Computed values

Task: estimate the HSE06 hybrid DFT result for InAu2AgTe4 in I-42m.
Answer: calculated VBM–CBM gap 0.00 eV

Q: What does r2SCAN meta-GGA give for Au2SrP in I-4m2?
A: The Au–P nearest-neighbor distance is 2.40 Å and the Sr–P nearest-neighbor distance is 3.25 Å.

Q: What does r2SCAN meta-GGA give for Ti6CrRh5 in Cmmm?
A: The reflectance dip wavelength is 420 nm and the reflectance at the dip minimum is 45 %.

Task: estimate the r²SCAN+rVV10 shifted to the HSE06 gap result for BaKAsS4 in P21/m.
Answer: direct absorption onset at α = 1 μm⁻¹ 3.02 eV, calculated absorption onset relative to the band gap 0.10 eV, direct absorption onset at α = 10 μm⁻¹ 3.95 eV, optical absorption coefficient for vertical transitions at a wavelength of 589 nm 0.00 per μm and η_max of an ideal 0.5 μm thick solar cell (direct transitions only) 4.2 %

Task: estimate the r2SCAN meta-GGA result for Sc2NiOs3 in R-3m.
Answer: ε_2 at 0.5 eV excluding the intraband (Drude) term 62, ε_2 at 0.75 eV excluding the intraband (Drude) term 55, ε_2 at 1 eV excluding the intraband (Drude) term 49, ε_2 at 1.25 eV excluding the intraband (Drude) term 46, ε_2 at 1.5 eV excluding the intraband (Drude) term 48 and ε_2 at 2 eV excluding the intraband (Drude) term 36

Q: What does HSE06 hybrid DFT give for K2CdP2O7 in C2/c?
A: The calculated min. direct gap is 5.91 eV and the bandgap calculated with spin–orbit coupling (SOC) is 5.91 eV.

Q: What does r2SCAN meta-GGA give for RuPd3Al4 in P4/mmm (remark: metallic, and in good metals electrons carry most of the heat)?
A: The bulk-to-shear modulus ratio is 2.29, the P-wave velocity V_P is 6.05 km/s, the transverse sound velocity is 3.18 km/s, the average speed of sound is 3.55 km/s, the Θ_D is 439 K and the lower limit of lattice thermal conductivity is 1.2 W/m-K.

Q: What does r2SCAN meta-GGA give for Sc6CS2 in P21/c (remark: metallic, and in good metals electrons carry most of the heat)?
A: The bulk-to-shear modulus ratio is 1.57, the P-wave velocity V_P is 6.66 km/s, the transverse sound velocity is 3.91 km/s, the average speed of sound is 4.33 km/s, the Θ_D is 486 K and the lower limit of lattice thermal conductivity is 1.1 W/m-K.

Q: What does r2SCAN meta-GGA give for MgCo5Zn7 in Imm2 (remark: metallic, and in good metals electrons carry most of the heat)?
A: The bulk-to-shear modulus ratio is 2.54, the P-wave velocity V_P is 4.90 km/s, the transverse sound velocity is 2.49 km/s, the average speed of sound is 2.79 km/s, the Θ_D is 350 K and the lower limit of lattice thermal conductivity is 0.97 W/m-K.

Task: estimate the r2SCAN meta-GGA result for TiNiIrAl in F-43m.
Answer: calculated VBM–CBM gap 0.27 eV

Q: What does r2SCAN meta-GGA give for Zn2PdTa in P4/mmm?
A: The unscreened plasma frequency is 5.33 eV, the square root of the mean-square Fermi velocity is 6.62 ×10⁵ m/s, the ρ·λ is 12.1 ×10⁻¹⁶ Ω m², the minimum plasma frequency is 5.27 eV, the Drude plasma energy (maximum over directions) is 5.35 eV and the resistivity × MFP along the best axis is 11.8 ×10⁻¹⁶ Ω m².

Task: estimate the r2SCAN meta-GGA result for AuNb5Ta6 in Immm.
Answer: ε_2 at 3 eV excluding the intraband (Drude) term 16 and ε_2 at 5 eV excluding the intraband (Drude) term 17

Task: estimate the r2SCAN meta-GGA result for RhZrSc2 in P4/mmm.
Answer: L* value 78, CIELAB a* 1, color parameter b* 3 and metric chroma C*_ab 3

Q: What does r²SCAN+U give for RhCu3Tl2F12 in C2/m?
A: The Cu-site μ_spin magnitude (incl. SOC) is 0.80 Bohr magnetons and the Rh-site μ_spin magnitude (incl. SOC) is 0.57 Bohr magnetons.

Q: What does r2SCAN meta-GGA give for GaAu4Sc5 in P4/mmm?
A: The ε_2 at 3 eV excluding the intraband (Drude) term is 8.5 and the ε_2 at 5 eV excluding the intraband (Drude) term is 8.0.

Q: What does r2SCAN meta-GGA give for Sc6P3SeS2 in C2/m?
A: The S 3p orbital occupancy per atom is 4.8 and the normalized first moment of the occupied S 3p projected density of states about E_F is -5.11 eV.